Calculated properties

| crystal | symmetry | method | remark | result |
|---|---|---|---|---|
| Ba$_3$Lu$_2$O$_6$ (barium lutetium oxide) | I4/mmm | PBEsol | - | softest optical mode frequency at q = 0 (negative if unstable) 50.52 cm-1 |
| Mg$_2$Cd$_3$SeTe$_4$ | R3m | MACE-MPA-0 (machine-learned potential) | - | softest optical mode frequency at q = 0 (negative if unstable) 20.88 cm-1 |
| CsLiZrF$_6$ (cesium lithium zirconium fluoride) | P312 | PBEsol | - | softest optical mode frequency at q = 0 (negative if unstable) 47.14 cm-1; orientationally averaged electronic relative permittivity ε$_r$,∞ 2.079; orientationally averaged refractive index in the long-wavelength limit 1.442; double refraction (n$_e$ − n$_o$) -0.002 |
| intermetallic Rh$_2$CoCu$_2$Al$_5$ | Amm2 | r²SCAN | doubtful | softest optical mode frequency at q = 0 (negative if unstable) 39.83 cm-1 |
| intermetallic Ta$_2$AuAl | P4/mmm | MACE-MPA-0 (machine-learned potential) | - | softest optical mode frequency at q = 0 (negative if unstable) 75.93 cm-1 |
| BaAu$_2$SnS$_4$ (barium gold tin sulfide) | I222 | PBEsol | - | softest optical mode frequency at q = 0 (negative if unstable) 38.34 cm-1 |
| La2Pd6Zn | P-3m1 | PET-OMAD-S (machine-learned potential) | - | softest optical mode frequency at q = 0 (negative if unstable) 65.82 cm-1 |
| Ti2RuNiSb2 | I-42d | SevenNet-l3i5 (machine-learned potential) | - | softest optical mode frequency at q = 0 (negative if unstable) 82.56 cm-1 |
| SrAg2In5 | Immm | PBEsol | - | softest optical mode frequency at q = 0 (negative if unstable) 42.00 cm-1 |
| BaIr$_8$P$_4$ (barium iridium phosphide) | I4/m | PBEsol | - | softest optical mode frequency at q = 0 (negative if unstable) 76.50 cm-1 |
| Ca$_5$Se$_4$Te | I4/m | PET-MAD-S 1.6 (machine-learned potential) | - | softest optical mode frequency at q = 0 (negative if unstable) 78.98 cm-1 |
| intermetallic Y$_2$ZrRh$_3$ | P-3m1 | PET-OMat-S (machine-learned potential) | - | softest optical mode frequency at q = 0 (negative if unstable) 79.52 cm-1 |
| intermetallic Ba$_2$SrZn$_2$Ga$_2$ | R-3m | PBEsol | - | softest optical mode frequency at q = 0 (negative if unstable) 34.70 cm-1 |
| Cs$_5$HF$_4$ | I4/m | PBEsol | - | softest optical mode frequency at q = 0 (negative if unstable) 49.67 cm-1 |
| intermetallic SrMgPt$_2$Sn | I-4m2 | PET-MAD-S 1.6 (machine-learned potential) | - | softest optical mode frequency at q = 0 (negative if unstable) 90.06 cm-1 |
| Tl$_4$ZrTe$_4$ (thallium zirconium telluride) | C2/m | PBEsol | - | softest optical mode frequency at q = 0 (negative if unstable) 24.29 cm-1 |
| intermetallic ScNi$_2$Cu$_4$ | I4/mmm | PBEsol | - | softest optical mode frequency at q = 0 (negative if unstable) 112.8 cm-1 |
| Sr2Ag2Ga | C2/c | PBEsol | - | softest optical mode frequency at q = 0 (negative if unstable) 61.24 cm-1 |
| intermetallic Mn$_2$Zn$_5$ | C2/c | PBEsol | not the ground state | softest optical mode frequency at q = 0 (negative if unstable) 95.93 cm-1 |
| Cd$_2$Hg$_3$STe$_4$ | Cm | PBEsol | - | softest optical mode frequency at q = 0 (negative if unstable) 19.70 cm-1 |
| intermetallic CoAuSn$_6$ | R-3 | PET-OMat-S (machine-learned potential) | - | softest optical mode frequency at q = 0 (negative if unstable) 36.87 cm-1 |
| Nb8Ir | I4/mmm | PBEsol | - | softest optical mode frequency at q = 0 (negative if unstable) 104.9 cm-1 |
| intermetallic Rh$_4$CoNi$_5$ | C2/m | PET-OMat-S (machine-learned potential) | - | softest optical mode frequency at q = 0 (negative if unstable) 101.9 cm-1 |
| MgMnZn6 | Amm2 | PET-OMat-S (machine-learned potential) | doubtful: it relaxed to a cell whose proportions differ from the given one's by over 8% | softest optical mode frequency at q = 0 (negative if unstable) 42.53 cm-1 |